According to DFT (r2SCAN), wz-AlN with a cation-site Fe concentration of 8.33% (stress-free, one quasi-random Al44Fe4N48 cell, uniform polarization reversal through the layered hexagonal structure) (remark: the same calculation in r2SCAN+rVV10 missed its lab check; an electronic state is unsure; real films switch at far lower fields) has an Ec,int from the path's maximum slope, forward direction of 31.2 MV/cm and an Ec,int from the path's maximum slope, backward direction of 31.2 MV/cm.
At the DFT (r2SCAN) level, polar Pca2₁ ZrO2 with cation-site fractions of 6.25% Mg and 12.5% Ta (stress-free, one quasi-random Zr26Ta4Mg2O64 cell, uniform polarization reversal through the tetragonal structure) (remark: the same calculation in r2SCAN+rVV10 missed its lab check; real films switch at far lower fields) shows an Ec,int from the path's maximum slope, forward direction of 7.6 MV/cm and an Ec,int from the path's maximum slope, backward direction of 10.1 MV/cm.